Calculated properties

Within r2SCAN, RbMo6Se7 (R-3) is found to have a unscreened plasma energy of free electrons of 0.90 eV, a least unscreened plasma energy over polarisations of 0.34 eV, a lowest plasmon of 16.83 eV, a sunlight absorbed by an opaque piece of 65 %, a daylight through a 10 nm film of 38 % and a width of hyperbolic range of 0.00 eV.